Computed values

crystal, case, functional, remark, result
pristine Mo(110), "reaction MoO2Br2 → MoO2Br* + Br* at a full inhibitor layer of bis(dimethylamino)dimethylsilane (bound by SiMe2(NMe2)2 → SiC6H17N2* + ½ H2; 2.0 per nm²), less one molecule per cell,, A = 1.54 nm², P = 10 Pa", transition-state theory on rev-vdW-DF2//r2SCAN+rVV10, not checked against measurements; an unconfirmed saddle; with estimated vibrations, "Arrhenius parameter E_a for the rate constant from the adsorbed state at 400 °C 0.45 eV; log10 of the forward rate constant from the adsorbed state (s⁻¹) at 400 °C 9.8; base-10 logarithm of the per-site forward rate in s⁻¹ at 400 °C, assuming no reverse reaction 4.1"
Ti(OH)₄(H₂O)₂(aq) + H⁺ + H₂PO₂⁻ = Ti(H₂PO₂)(OH)₃(H₂O)₂(aq) + H₂O, "ligand, in any protonation state: hypophosphite", ωB97M-V/SMD//B3LYP-D4 with 12 explicit outer waters plus a DLPNO-CCSD(T) correction found without them, "not checked against measurements, and ωB97M-V/SMD's mean absolute error on binding constants is 1.8 log units", logarithm of the equilibrium constant (log_10 K) at 25 °C 10.6
"Si(100)-p(2×2) (clean, buckled dimers)", "surface Si atom (bonded to 3 Si, and to F of the adsorbate; 0.3 Å below the adsorbate-free surface's top heavy atom; one of 3 alike) beside reacted SF6 (split into F3S (on Si) and 3 × F (on Si)), 0.85 nm⁻² coverage", PBEsol ΔSCF on r2SCAN+rVV10 geometries, "its lab check passed, but had no case like this; other products may be lower", silicon 2p3/2 ionisation energy referred to the adsorbate-free surface's vacuum level after calibration against a single measured line 105.42 eV; Si 2p3/2 binding energy shift relative to the substrate peak 1.08 eV
Ce-doped o-ZrO₂ (Pca2₁) at 12.5% cation substitution with clustered dopants, "uniform P → −P switching, O through the cation planes via Pbcm, unstressed Zr₂₈Ce₄O₆₄ cell", r2SCAN+rVV10, -, saddle-point volume per cation site 33.96 Å3; computed energy gap (at the transition state) 2.31 eV
B-doped wurtzite GaN with B on 8.33% of cation sites, "film orientation (0001), -2% biaxial strain, Ga₄₄B₄N₄₈ simulation cell, one quasi-random structure", r2SCAN+rVV10, -, mass per unit volume 6.265 g/cc; effective polar-mode frequency perpendicular to the c-axis 602 cm^-1; effective polar phonon frequency along the c axis 552 cm^-1
the reaction C2H6* → 2 CH3* on Ir(111), -, harmonic transition-state theory on RPBE//rev-vdW-DF2, "only an estimate, as no saddle converged; the reactant is unbound in this method, so this means little", log10 k_f(200 °C) in s⁻¹ -12.3; log10 k_f(300 °C) in s⁻¹ -8.4; log10 k_f(400 °C) in s⁻¹ -5.6
the reaction NHNH* → 2 NH* on N-terminated ε-TaN(10-11), -, RPBE//rev-vdW-DF2, not checked against measurements, "surface reaction energy ΔE, each adsorbate in its own cell -2.06 eV"
dissociative electron attachment to gas-phase Y(SH)₂ producing Y(SH)⁻ and SH, -, r2SCAN-D4//ωB97X-D3(BJ), not checked against measurements, thermodynamic threshold (T = 0 K) 2.97 eV
"slab model of the monoclinic Hf₀.₅Zr₀.₅O₂ (011) surface (P21/c, free-standing, 8 cation layers)", "clean slab, biaxial strain ε = +3%, Hf planes alternating with Zr planes", r2SCAN+rVV10, this method missed its lab check, "Δd_1,2/d_bulk (cation layers counted from the higher-vacuum-level face) -21.3 %; Δd_2,3/d_bulk (cation layers counted from the higher-vacuum-level face) 7.9 %; Δd_3,4/d_bulk (cation layers counted from the higher-vacuum-level face) -4.8 %; Δd_4,5/d_bulk (cation layers counted from the higher-vacuum-level face) 2.6 %; Δd_5,6/d_bulk (cation layers counted from the higher-vacuum-level face) -4.8 %; Δd_6,7/d_bulk (cation layers counted from the higher-vacuum-level face) 8.5 %"
HfO₂/SiO₂ gate stack on Si(001), Si atom (bonded to 1 H at 1.49 Å and 3 Si at 2.37 to 2.43 Å; 0.5 Å into the Si from the Si/SiO2 interface at the channel's upper face) in a stack, r2SCAN ΔSCF on HSE06 geometries, atoms' shifts narrowly missed their lab check; one small model of the interface; the frozen core made Si's shifts 12% too large in test molecules, Si 2p binding energy shift relative to the average inside the Si layer 0.26 eV
gas-phase reaction WHF5 → WF4 + HF, -, ωB97M(2)//PBE0-D3(BJ), not checked against measurements, reaction enthalpy at 298 K 82.0 kJ mol⁻¹
Si–Ge bond oxidation in SiH(GeH₃)₂-GeH₃ (SiGe cluster model) by aqueous H₂O₂, "one-step oxidation pathway at c_etchant = 1 M, model with 3 additional explicit H₂O", r2SCAN-D4/SMD//B3LYP-D4, this method missed its lab check; ωB97M-V's barriers for Ge and SiGe are far above those from measured etch rates, activation free energy at 25 °C (largest rise from the reactants or any earlier minimum) 87.8 kJ mol⁻¹; log10(k_Eyring/s⁻¹) per bond at 25 °C with 1 mol/L etchant -2.6